Calculated properties

| formula | symmetry | system | theory | remark | result | measured |
|---|---|---|---|---|---|---|
| titanium monosilicide | Cmmm, orthorhombic | (010)-oriented surface, thickness t = 6.2 Å | GGA-PBE | - | work function φ 3.6 eV | - |
| O3-NaCrO2 | R-3m | neutral Na vacancy, 28-atom cell | GGA-PBEsol | not the ground state | total magnetization of the cell 20 μ_B; maximum local spin moment 2.774 μ_B | - |
| FeNiPt2 intermetallic | P4/mmm, tetragonal | - | PET-OMat-S (machine-learned potential) | doubtful: the cell and its end members may not have kept one structure | enthalpy of mixing ΔH_mix from the Pm-3m end members FeNi3 and FePt3 -44.78 meV per atom | - |
| In4AlGaP2As4 | P1 | - | r²SCAN | - | cell volume per atom 26 Å3/atom | - |
| SnGeO4 | I-4m2 | - | r²SCAN | - | enthalpy of formation -1.7 eV atom⁻¹ | - |
| Te4Se5 | P1, triclinic | - | PBE+D4 | - | enthalpy of formation 0.0 eV atom⁻¹ | - |
| Th2S3-type titanium(III) oxide | - | - | SevenNet-l3i5 (machine-learned potential) | - | enthalpy of formation -2.9 eV atom⁻¹ | Ti2O3 (β, R-3c): formation enthalpy -1520.9 kJ/mol (298 K) |
| TaCo2Ni intermetallic | R-3m, rhombohedral | - | SevenNet-0 (machine-learned potential) | - | isotropic shear modulus μ (Hill approximation) 52.82 GPa; E_Hill 147.9 GPa; C11 325.3 GPa; C12 227.4 GPa; C13 196.4 GPa; C33 339.1 GPa | - |